Computed values

P on Si's site with added H near the interface of Si4O5N2 on Si(001), 3.5 Å into the Si from interface 1 by r2SCAN (remark: one site in one model; its depth differs with its charge; not checked against measurements) => binding energy (positive if bound) relative to interstitial H 5.5 Å into the Si (Fermi level at the VBM of Si) 0.11 eV, binding energy (positive if bound) relative to interstitial H 5.5 Å into the Si (Fermi level at mid-gap of Si) 0.72 eV, binding energy (positive if bound) relative to interstitial H 5.5 Å into the Si (Fermi level at the CBM of Si) 1.17 eV
Ge(111) terminated by one H atom per outermost Ge atom, reaction Ge-H* + AlMe3 → Ge-AlMe2* + CH4 (ligand exchange on a hydrogen-ended surface), 1.25 nm² supercell by HSE06-D3(BJ)//r2SCAN+rVV10 (remark: not checked against measurements) => activation barrier (from the adsorbed state) 0.86 eV, transition-state energy (relative to the separated reactants) 0.26 eV, reverse barrier (from the adsorbed products) 1.54 eV, overall barrier (largest rise from any state to a later one, desorption included) 0.86 eV
baddeleyite (ZrO₂), N_O–Y_Zr pair, charge +1, spin 1/2, on the O site with 3 Zr at a mean 2.09 Å, about C1 symmetry, nucleus: O with 1 N at 1.38 Å and 3 Zr at 2.29 to 2.32 Å, 1.38 Å from the atom with the most spin by PBEsol on HSE06 geometries => isotropic ¹⁷O hyperfine coupling a -6.18 MHz, axial ¹⁷O hyperfine coupling b (A∥ = a + 2b) -24.3 MHz, quadrupole coupling eQVzz/h of ¹⁷O -10.6 MHz, net spin on the atom (in its Voronoi cell) 0.142 electrons
CH3OH adsorbed on Al-terminated D023-ZrAl3(110) by optB88-vdW//rev-vdW-DF2 (remark: the same calculation in rev-vdW-DF2 missed its lab check) => adsorption energy (negative if bound) -0.81 eV, formation energy (against CH4(g), H2O(g) and H2(g)) 0.34 eV
w-AlN, Ag_Al, total magnetic moment 1 μB for q = -1 and 0 μB for q = -2 by HISS (remark: this method missed its lab check) => transition level above valence band (-1/-2) 2.81 eV, transition level below conduction band (-1/-2) 3.81 eV
V_As near the Al₂O₃/InAs(001) interface (In-terminated InAs), 8.2 Å into the InAs from interface 2, the lower cation-terminated (001) face of InAs against Al2O3, at a site bonded to 4 In by TASK (remark: one site in one model; one charge is only metastable; the same calculation in HSE06 missed its lab check) => transition level above valence band of InAs (+3/+2) -0.04 eV, transition level above valence band of InAs (+3/+1) -0.37 eV, transition level above valence band of InAs (+2/+1) -0.70 eV, transition level above valence band of InAs (+1/0) 0.59 eV
the reaction cyclo[C(CH2O)CHCHCHCH]* + O* → cyclo[C(CHO)CHCHCHCH]* + OH* on Rh(100) by rev-vdW-DF2 (remark: not checked against measurements) => reaction energy (each species adsorbed separately) -0.23 eV
molybdenum nitride MoN [Pnma], Be_Mo, chemical potentials bounded by the elemental phases or spontaneous vacancy formation, competing compounds not considered by r2SCAN (remark: not checked against measurements; the perfect host can distort, which makes this less sure) => solution energy (Mo-rich, Be from bulk Be) 0.43 eV, solution energy (N-rich, Be from bulk Be) -0.60 eV
initially bare Al(110), then modified (added F: 6.7 per nm²), recoil ejection of F from the surface, kick along the outward normal to the F atom, which has 1 F-Al bond to the surface and is outermost, 0.90 nm² cell at 0 K by r2SCAN+rVV10 on r2SCAN geometries (remark: the same calculation in r2SCAN missed its lab check on differences between elements' cohesive energies) => frozen-atom removal energy (to take neutral F far away with every atom frozen) 7.25 eV
gas-phase abstraction by CH₃ from Co(tmeda)Cl₂, giving Co(CH₃N(CH₂)CH₂CH₂N(CH₃)CH₃)Cl₂ and CH₄, tmeda: tetramethylethylenediamine by PBE0-D3(BJ)//ωB97X-D3(BJ) (remark: the same calculation in ωB97M-V missed its lab check on transition metals' reaction enthalpies; spin-contaminated) => reaction enthalpy at 298 K -78.5 kJ/mol
the aqueous equilibrium [Pd(C3H2O4)(H2O)2] ⇌ [Pd(C3H2O4)(OH)(H2O)]⁻ + H⁺, ligand, in any protonation state: malonate by ωB97M-V/SMD//B3LYP-D4 with no outer waters and a literature proton hydration energy (remark: this method missed its lab check; the method's mean absolute error on like measurements is 4.1 log units) => pKa at 25 °C 4.2, standard Gibbs energy of reaction at 25 °C 24.1 kJ/mol
diamond(001)-2×1 with the rest of the surface covered by H, reaction BH3(g) → BH2* + H* (dissociative adsorption) at the two atoms of one dimer (bare C and bare C), 1.01 nm² supercell by rev-vdW-DF2//r2SCAN+rVV10 (remark: not checked against measurements) => adsorption energy before reaction (negative if bound) -0.09 eV, reaction energy (from the separated reactants to the product) -3.58 eV
β-Si₃N₄(0001) with 6.0 × 10¹⁴ NH₂/cm² and 6.0 × 10¹⁴ NH/cm², etch step (*N)2(*NH)SiF + HF(g) + H2O(g) → (*N)2SiF2···*NH2 + H2O(g) (HF adding across the Si-N back bond (to *NH), with H2O as the proton's relay; biaxially strained by -4%), cell area 1.38 nm² by HSE06-D3(BJ)//r2SCAN+rVV10 with a ωB97M-V cluster correction (remark: not checked against measurements) => co-adsorption energy of both molecules before reaction (negative if bound) -1.36 eV
a-InGaZnO (In:Ga:Zn = 1:3:6), O atom (neighbours Ga at 1.93 Å (which has 4 O), Zn at 1.97 Å (4 O), Zn at 1.99 Å (3 O), In at 2.16 Å (5 O); 2.54 Å from the defect) at an O vacancy (charge +2; the missing O was bonded to 1 Ga and 3 Zn; nearest metals Zn at 2.0 Å, Zn at 2.5 Å, Zn at 2.8 Å, Zn at 2.8 Å and Ga at 3.0 Å), broadening = 1 eV, energy calibrated to expt. ZnO peak by r2SCAN with half a core hole (remark: such values missed their lab check; a learned potential made the glass; includes a lasting rearrangement of the glass) => onset of the O K-edge absorption (where the cross-section reaches 0.25 Mb) 532.63 eV, centroid of the O K-edge absorption (over 528 to 548 eV) 538.87 eV, peak energy of the O K-edge absorption (1st of 2 peaks) 535.2 eV, peak energy of the O K-edge absorption (2nd of 2 peaks) 544.2 eV
4H-SiC, F_C–Ti_Si pair, 4H polytype, charge 0, spin 1/2, on the hexagonal site of Si and the quasi-cubic site of C, about Cs symmetry, nucleus: Ti with 3 C at 1.99 to 2.08 Å and 1 F at 2.02 Å, part of the defect and with the most spin by HSE06 (remark: transition-metal guests' couplings missed their lab check; the orbital term is left out, and may be large) => axial ⁴⁷Ti hyperfine coupling b (A∥ = a + 2b) 10.4 MHz
fluorinated anatase TiO₂(101), with 5.2 terminal F and 5.2 bridging F per nm², O atom (in Cl2MoO2; bonded to Mo) of reacted MoO2Cl2 (turned into Cl2FMoO2 (with F from the slab, on F and Ti)), at a coverage of 0.86/nm² by r2SCAN+rVV10 (remark: other products may be lower) => bond length O-Mo 1.65 Å, height above the adsorbate-free surface's top heavy atom 1.4 Å